Computed values

Q: What does WC give for Sr₃SSe₂ (#164) (pressure: 1 GPa)?
A: The theoretical energy gap is 2.1 eV.

Q: What does PBEsol+DMFT give for TaTiB₄ (#47) (1/1 superlattice)?
A: The theoretical energy gap is 0.0 eV.